Computed values

1. interstitial C near the interface of SiO2 on 4H-SiC(1-100), 1.0 Å into the amorphous SiO2 from interface 2, bonded to 1 C + 1 O at charge +2, bonded to 1 C + 1 O + 1 Si at charge -2: TASK (remark: one site in one model; one charge is only metastable; includes a wider rearrangement of the stack; the defect moves or rebonds away from this site; not converged with the cell's size; the same calculation in HSE06 missed its lab check) Et − Ev (+1/0), 4H-SiC -0.16 eV, Et − Ev (0/-1), 4H-SiC 3.79 eV